Computed values

Q: What does r²SCAN+U give for Ce2CsBr7 (Pnma)?
A: The ∂Eg/∂p is -33.1 meV/GPa, the calculated volumetric deformation potential of the energy gap is 0.35 eV, the calculated slope of the minimum direct gap vs. ln(V/V0) is 0.35 eV, the d ln μ/d ln V of the magnetic moment μ is 0.01 and the hydrostatic bulk modulus is 10.6 GPa.

Task: estimate the r²SCAN result for Al2Ca3P4 (Pnnm).
Answer: ∂Eg/∂p -20.7 meV/GPa, calculated volumetric deformation potential of the energy gap 1.09 eV, calculated slope of the minimum direct gap vs. ln(V/V0) 1.09 eV and hydrostatic bulk modulus 52.5 GPa

Task: estimate the r²SCAN+U result for Mo4Co5Na2O16Cl4 (P-1).
Answer: ∂Eg/∂p -28.5 meV/GPa, calculated volumetric deformation potential of the energy gap 1.82 eV, calculated slope of the minimum direct gap vs. ln(V/V0) 1.72 eV, d ln μ/d ln V of the magnetic moment μ 0.02 and hydrostatic bulk modulus 63.9 GPa

Q: What does r²SCAN+rVV10 give for C4H3N3O4Zn (Pca21)?
A: The ∂Eg/∂p is -69.5 meV/GPa, the calculated volumetric deformation potential of the energy gap is 1.28 eV, the calculated slope of the minimum direct gap vs. ln(V/V0) is 1.28 eV and the hydrostatic bulk modulus is 18.4 GPa.

Q: What does r²SCAN give for CuTmEuS3 (Cmcm) (remark: 4f levels left out; 4f moments left out)?
A: The ∂Eg/∂p is -36.1 meV/GPa, the calculated volumetric deformation potential of the energy gap is 2.28 eV, the calculated slope of the minimum direct gap vs. ln(V/V0) is 0.58 eV, the d ln μ/d ln V of the magnetic moment μ is 0.02 and the hydrostatic bulk modulus is 63.0 GPa.

Q: What does r²SCAN+rVV10 give for C4H14CdCl2N2O5S (P21)?
A: The ∂Eg/∂p is 92.5 meV/GPa, the calculated volumetric deformation potential of the energy gap is -2.49 eV, the calculated slope of the minimum direct gap vs. ln(V/V0) is -2.48 eV and the hydrostatic bulk modulus is 26.9 GPa.

Q: What does r²SCAN give for monazite-type CaSO4 (P21/c)?
A: The ∂Eg/∂p is 86.8 meV/GPa, the calculated volumetric deformation potential of the energy gap is -6.53 eV, the calculated slope of the minimum direct gap vs. ln(V/V0) is -6.53 eV and the hydrostatic bulk modulus is 75.3 GPa.
Experiment gives CaSO4 (anhydrite, Cmcm) a bulk modulus of 54.9 GPa (298 K, adiabatic, Voigt-Reuss-Hill average).

Q: What does r²SCAN+U give for Ta2CrZn2O8 (P-1)?
A: The ∂Eg/∂p is -77.1 meV/GPa, the calculated volumetric deformation potential of the energy gap is 9.21 eV, the calculated slope of the minimum direct gap vs. ln(V/V0) is 9.07 eV, the d ln μ/d ln V of the magnetic moment μ is 0.23 and the hydrostatic bulk modulus is 119 GPa.

Q: What does r²SCAN give for MnLiO4 (Cmcm)?
A: The ∂Eg/∂p is -32.7 meV/GPa, the calculated volumetric deformation potential of the energy gap is 0.97 eV, the calculated slope of the minimum direct gap vs. ln(V/V0) is 1.41 eV and the hydrostatic bulk modulus is 29.8 GPa.

Q: What does r²SCAN+rVV10 give for C5H5NICl (P-1)?
A: The ∂Eg/∂p is -111 meV/GPa, the calculated volumetric deformation potential of the energy gap is 1.13 eV, the calculated slope of the minimum direct gap vs. ln(V/V0) is 0.99 eV and the hydrostatic bulk modulus is 10.2 GPa.

Q: What does r²SCAN+rVV10 give for C6H16N6NiS2 (P-1)?
A: The ∂Eg/∂p is 31.7 meV/GPa, the calculated volumetric deformation potential of the energy gap is -0.45 eV, the calculated slope of the minimum direct gap vs. ln(V/V0) is -0.55 eV and the hydrostatic bulk modulus is 14.1 GPa.

Q: What does r²SCAN give for MgZnS2 (R3m)?
A: The ∂Eg/∂p is 63.6 meV/GPa, the calculated volumetric deformation potential of the energy gap is -4.31 eV, the calculated slope of the minimum direct gap vs. ln(V/V0) is -4.31 eV and the hydrostatic bulk modulus is 67.8 GPa.

Q: What does r²SCAN+rVV10 give for ordered Mg0.5Zn0.5Se (Pna21)?
A: The ∂Eg/∂p is 78.3 meV/GPa, the calculated volumetric deformation potential of the energy gap is -4.57 eV, the calculated slope of the minimum direct gap vs. ln(V/V0) is -4.57 eV and the hydrostatic bulk modulus is 58.4 GPa.

Task: estimate the r²SCAN+rVV10 result for C9H6EuN3O7 (P-1).
Answer: ∂Eg/∂p 26.7 meV/GPa, calculated volumetric deformation potential of the energy gap -0.56 eV, calculated slope of the minimum direct gap vs. ln(V/V0) -0.73 eV, d ln μ/d ln V of the magnetic moment μ 0.09 and hydrostatic bulk modulus 20.8 GPa

Q: What does r²SCAN give for CuNaSe (P4/nmm)?
A: The ∂Eg/∂p is 67.1 meV/GPa, the calculated volumetric deformation potential of the energy gap is -3.09 eV, the calculated slope of the minimum direct gap vs. ln(V/V0) is -3.09 eV and the hydrostatic bulk modulus is 46.1 GPa.

Q: What does r²SCAN+U give for perovskite CrErO3 (remark: 4f levels left out; 4f moments left out)?
A: The ∂Eg/∂p is 3.1 meV/GPa, the calculated volumetric deformation potential of the energy gap is -0.65 eV, the d ln μ/d ln V of the magnetic moment μ is 0.25 and the hydrostatic bulk modulus is 213 GPa.

Q: What does r²SCAN+U give for SrNiTeO6 (P312)?
A: The ∂Eg/∂p is 13.3 meV/GPa, the calculated volumetric deformation potential of the energy gap is -1.41 eV, the calculated slope of the minimum direct gap vs. ln(V/V0) is -1.52 eV and the hydrostatic bulk modulus is 105 GPa.

Task: estimate the r²SCAN+U result for Ca2FeNb2O8 (C2/c).
Answer: ∂Eg/∂p -50.3 meV/GPa, calculated volumetric deformation potential of the energy gap 5.17 eV, calculated slope of the minimum direct gap vs. ln(V/V0) 5.25 eV, d ln μ/d ln V of the magnetic moment μ -0.02 and hydrostatic bulk modulus 103 GPa

Q: What does r²SCAN give for TaCu3TeSe2S (Cm)?
A: The ∂Eg/∂p is -25.4 meV/GPa, the calculated volumetric deformation potential of the energy gap is 0.99 eV, the calculated slope of the minimum direct gap vs. ln(V/V0) is 1.19 eV and the hydrostatic bulk modulus is 38.8 GPa.

Q: What does r²SCAN give for Au2CdF8 (P4/mcc)?
A: The ∂Eg/∂p is 2.7 meV/GPa, the calculated volumetric deformation potential of the energy gap is -0.07 eV, the calculated slope of the minimum direct gap vs. ln(V/V0) is -0.07 eV and the hydrostatic bulk modulus is 24.3 GPa.

Task: estimate the r²SCAN+rVV10 result for C5H4Cl2Cu3N3 (P21/m).
Answer: ∂Eg/∂p 0.7 meV/GPa, calculated volumetric deformation potential of the energy gap -0.02 eV, calculated slope of the minimum direct gap vs. ln(V/V0) -0.02 eV and hydrostatic bulk modulus 24.9 GPa

Task: estimate the r²SCAN+U result for 2H-CoSrO3.
Answer: ∂Eg/∂p -34.4 meV/GPa, calculated volumetric deformation potential of the energy gap 3.52 eV, calculated slope of the minimum direct gap vs. ln(V/V0) 3.54 eV, d ln μ/d ln V of the magnetic moment μ 0.93 and hydrostatic bulk modulus 102 GPa

Q: What does r²SCAN+rVV10 give for C16H17ClO2Sn (Cc)?
A: The ∂Eg/∂p is -96.2 meV/GPa, the calculated volumetric deformation potential of the energy gap is 1.04 eV, the calculated slope of the minimum direct gap vs. ln(V/V0) is 1.06 eV and the hydrostatic bulk modulus is 10.8 GPa.

Task: estimate the r²SCAN result for MnCaOS (Cmc21).
Answer: ∂Eg/∂p -40.8 meV/GPa, calculated volumetric deformation potential of the energy gap 2.98 eV, calculated slope of the minimum direct gap vs. ln(V/V0) 2.64 eV, d ln μ/d ln V of the magnetic moment μ 0.18 and hydrostatic bulk modulus 73.1 GPa

Q: What does r²SCAN give for ZrSr2F8 (I-42m)?
A: The ∂Eg/∂p is 40.5 meV/GPa, the calculated volumetric deformation potential of the energy gap is -3.14 eV, the calculated slope of the minimum direct gap vs. ln(V/V0) is -3.78 eV and the hydrostatic bulk modulus is 77.6 GPa.

Task: estimate the r²SCAN result for calcite-type GaBO3.
Answer: ∂Eg/∂p 63.0 meV/GPa, calculated volumetric deformation potential of the energy gap -13.2 eV, calculated slope of the minimum direct gap vs. ln(V/V0) -13.2 eV and hydrostatic bulk modulus 209 GPa

Q: What does r²SCAN give for CrSc3Mg2S8 (R-3m)?
A: The ∂Eg/∂p is 10.5 meV/GPa, the calculated volumetric deformation potential of the energy gap is -0.82 eV, the d ln μ/d ln V of the magnetic moment μ is 0.28 and the hydrostatic bulk modulus is 77.4 GPa.

Q: What does r²SCAN give for LiY(CN2)2 (Pbcn)?
A: The ∂Eg/∂p is -184 meV/GPa, the calculated volumetric deformation potential of the energy gap is 5.61 eV, the calculated slope of the minimum direct gap vs. ln(V/V0) is 4.21 eV and the hydrostatic bulk modulus is 30.5 GPa.

Q: What does r²SCAN+rVV10 give for C22H18O6 (C2)?
A: The ∂Eg/∂p is -46.2 meV/GPa, the calculated volumetric deformation potential of the energy gap is 0.69 eV, the calculated slope of the minimum direct gap vs. ln(V/V0) is 0.67 eV and the hydrostatic bulk modulus is 14.9 GPa.

Q: What does r²SCAN+rVV10 give for C24H28N2 (P-1)?
A: The ∂Eg/∂p is -199 meV/GPa, the calculated volumetric deformation potential of the energy gap is 2.31 eV, the calculated slope of the minimum direct gap vs. ln(V/V0) is 1.84 eV and the hydrostatic bulk modulus is 11.6 GPa.

Q: What does r²SCAN give for V3AgO8 (P21/m)?
A: The ∂Eg/∂p is -162 meV/GPa, the calculated volumetric deformation potential of the energy gap is 7.35 eV, the calculated slope of the minimum direct gap vs. ln(V/V0) is 7.73 eV and the hydrostatic bulk modulus is 45.5 GPa.

Q: What does r²SCAN+U give for MnNaAs2O7 (C2)?
A: The ∂Eg/∂p is 5.6 meV/GPa, the calculated volumetric deformation potential of the energy gap is -0.55 eV, the calculated slope of the minimum direct gap vs. ln(V/V0) is -1.02 eV, the d ln μ/d ln V of the magnetic moment μ is 0.18 and the hydrostatic bulk modulus is 97.9 GPa.